Crystal; Space group; Case; expt.; Method; Result
monoclinic NaLiAg2I4; P2/m; -; -; DFT-r2SCAN; "calculated density 5.31 g cm⁻³; E_compound − E_competing phases 34 meV per atom; cohesive energy E_c 2.52 eV per atom"
monoclinic LiFeF4; P2/c; -; -; r²SCAN+U; "calculated density 3.60 g cm⁻³; E_compound − E_competing phases 2 meV per atom"
orthorhombic Li2SiSe3; Cmc21; -; -; DFT-r2SCAN; "calculated density 3.35 g cm⁻³; E_compound − E_competing phases 9 meV per atom; cohesive energy E_c 3.57 eV per atom"
hexagonal BaCuAs; P63/mmc; -; -; DFT-r2SCAN; "calculated density 6.08 g cm⁻³; E_compound − E_competing phases -38 meV per atom; cohesive energy E_c 3.84 eV per atom; total DOS at the Fermi energy 0.059 per eV per atom"
trigonal YAlI; P-3m1; -; -; r²SCAN+rVV10; "calculated density 4.50 g cm⁻³; cohesive energy E_c 4.22 eV per atom; total DOS at the Fermi energy 0.35 per eV per atom"
rock-salt ScC; -; -; density 3.59 g/cm³; DFT-r2SCAN; "calculated density 3.69 g cm⁻³; cohesive energy E_c 6.07 eV per atom; total DOS at the Fermi energy 0.68 per eV per atom"
NaAg2SbS4; I222; -; -; r²SCAN+rVV10; "calculated density 4.36 g cm⁻³; E_compound − E_competing phases 59 meV per atom; cohesive energy E_c 3.22 eV per atom"
rhombohedral Li4Co5O10; R-3m; -; -; DFT-r2SCAN; "calculated density 5.11 g cm⁻³; E_compound − E_competing phases 30 meV per atom; cohesive energy E_c 4.71 eV per atom; total DOS at the Fermi energy 0.14 per eV per atom"
monoclinic PbSnF8; C2/c; -; -; r²SCAN+rVV10; "calculated density 6.25 g cm⁻³; E_compound − E_competing phases 42 meV per atom; cohesive energy E_c 3.71 eV per atom"
Eu6Sn2CF; Fm-3m; -; -; DFT-r2SCAN; "calculated density 7.35 g cm⁻³; E_compound − E_competing phases 17 meV per atom; cohesive energy E_c 3.89 eV per atom; total DOS at the Fermi energy 1.63 per eV per atom"
SrNi(CN)4; C2/m; -; -; DFT-r2SCAN; "calculated density 2.35 g cm⁻³; E_compound − E_competing phases 241 meV per atom; cohesive energy E_c 5.76 eV per atom"
hexagonal SrHgSn; P63mc; -; -; DFT-PBEsol; "calculated density 8.06 g cm⁻³; total DOS at the Fermi energy 0.13 per eV per atom"
hexagonal Ba3TaAs3Te; P6322; spin-unpolarized; -; DFT-r2SCAN; "calculated density 5.85 g cm⁻³; cohesive energy E_c 4.39 eV per atom"
orthorhombic NaPt4As2; Cmmm; -; -; DFT-r2SCAN; "calculated density 11.92 g cm⁻³; E_compound − E_competing phases 80 meV per atom; cohesive energy E_c 4.58 eV per atom; total DOS at the Fermi energy 0.33 per eV per atom"
GdAuTl; F-43m; -; -; DFT-r2SCAN; "calculated density 11.61 g cm⁻³; E_compound − E_competing phases 48 meV per atom; cohesive energy E_c 3.76 eV per atom; total DOS at the Fermi energy 0.94 per eV per atom"
EuNi4B4; P42/n; -; -; DFT-PBE; "calculated density 7.35 g cm⁻³; E_compound − E_competing phases 51 meV per atom; cohesive energy E_c 5.46 eV per atom; total DOS at the Fermi energy 0.57 per eV per atom"